crystal  space group  case  method  remark  result
single adatom of Mg at a step of type A (square microfacet) on Ni(111)  -  -  r2SCAN+rVV10  -  energy at the step's foot relative to the terrace -0.740 eV
bilayer of BiTeI (Te-Bi-I from the bottom) on BiTeI (I-Bi-Te from the bottom) in AcB CaB stacking  -  atomic planes listed from the bottom, A/B/C for anions and a/b/c for cations  DFT (LDA)  not checked against measurements  interlayer spacing between the facing atomic planes 2.869 Å; electrostatic potential step (vacuum above minus below) -62.2 mV; interlayer shear mode of rigid layers 16.2 cm-1; interlayer breathing mode of rigid layers 26.3 cm-1; mean electrostatic potential at the upper layer's atoms minus the lower's -57.4 mV
monoclinic hafnium oxide  -  scandium dopant on a hafnium site paired with a lanthanum dopant on a hafnium site, charge -1, spin 1/2, about C1 symmetry, nucleus: O with 1 Sc at 2.04 Å, 1 Hf at 2.07 Å, 1 O at 2.11 Å and 1 La at 2.35 Å, with the most spin  r2SCAN on HSE06 geometries  this charge is never the stable one  quadrupole coupling eQVzz/h of ¹⁷O -7.61 MHz; net spin on the atom (in its Voronoi cell) 0.468 electrons
amorphous indium zinc oxide with an atomic In:Zn ratio of 2:1  -  In atom (bonded to 6 O; 3.00 Å from the defect) at an O vacancy holding two H (charge +2; as one H on metal and a hydroxyl; the missing O was bonded to 4 In; nearest metals In at 1.9 Å, In at 2.0 Å, In at 2.4 Å, In at 2.6 Å and In at 3.3 Å)  DFT-r2SCAN  such values missed their lab check, which had only other elements; a learned potential made the glass; includes a lasting rearrangement of the glass  quadrupole coupling C_Q of ¹¹⁵In 213 MHz; field-gradient asymmetry η 0.18
amorphous indium gallium oxide with an atomic In:Ga ratio of 1:2  -  O atom (bonded to 1 In and 2 Ga; 3.90 Å from the defect) at interstitial H (charge -1; as a hydroxyl; nearest metals Ga at 2.4 Å, In at 2.7 Å, Ga at 2.8 Å, Ga at 3.1 Å and Ga at 3.2 Å)  LAK on r2SCAN geometries  such values missed their lab check; a learned potential made the glass; metals trap two of the electrons, and in HSE06 such forms are almost never as stable as charge +1; includes a lasting rearrangement of the glass  quadrupole coupling C_Q of ¹⁷O 5.62 MHz
hydrogen-covered GaN(000-1)  -  neutral S atom on N's site, H coverage of 3/4 monolayer, surface supercell of 1.05 nm²  r2SCAN+rVV10  its electronic state is in doubt; the polar slab has an unscreened field  Bader charge of the S atom (in the top atomic layer (a threefold site)) -1.03 e; Bader charge of the S atom (in the fifth atomic layer) -1.06 e
SiH3CH3(ads) → SiH2CH3(ads) + H(ads) on CoSi2(111) (Si termination, Si precoverage 16.1 nm⁻²)  -  supercell area of 1.12 nm²  RPBE//rev-vdW-DF2  -  reverse activation barrier from the separately adsorbed products 1.53 eV; energy of the transition state relative to the gas-phase reactant 0.90 eV
titanium monosilicide  #62  migration of the tungsten interstitial, setting with b shortest and a longest  RPBE on r2SCAN geometries  not checked against measurements; a lower path may be missing  migration barrier (along [010]) 1.22 eV; migration barrier (in all three dimensions) 1.60 eV; solution energy at the highest saddle (against bulk W) 6.69 eV; migration barrier as a true interstitial, never resting on a host atom's site 0.51 eV
gas-phase ion-pair formation e⁻ + SiMe3(StBu) → SiMe3⁺ + StBu⁻ + e⁻  -  -  CCSD(T)//ωB97X-D3(BJ)  not checked against measurements  thermochemical threshold energy at 0 K 8.06 eV
a 5-atom Bi cluster on bare Si(100), with buckled dimers (p(2×2))  -  unreacted with the surface  DFT-PBEsol  the same calculation in r2SCAN+rVV10 missed its lab check  energy of the heaped or upright form less the flat-lying form 0.83 eV
amorphous In-Zn oxide (In:Zn = 1:5)  -  Zn atom (with a share of the trapped electrons; neighbours O at 1.95 and 1.97 Å; nearest metal Zn at 2.36 Å; 2.09 Å from the defect) at an O vacancy (charge 0; the missing O was bonded to 1 In and 3 Zn; nearest metals Zn at 1.6 Å, Zn at 2.1 Å, Zn at 2.3 Å, In at 2.6 Å and Zn at 3.3 Å)  DFT-r2SCAN  such values missed their lab check; a learned potential made the glass  quadrupole coupling C_Q of ⁶⁷Zn 42.3 MHz; field-gradient asymmetry η 0.24
clean niobium (110) surface  -  ordered monolayer of the carboxylic acid C9H18O2 (R-COOH → RCOO* + ½ H2, R = octyl), molecules packed at 4.34 per nm², 1 to a cell  optB88-vdW on rev-vdW-DF2 geometries  this kind of calculation missed its lab check; such changes were mostly too negative; noisy by about 0.05 eV; a carboxylate has bent over, and binds through its carbon too  change in work function on coating -1.16 eV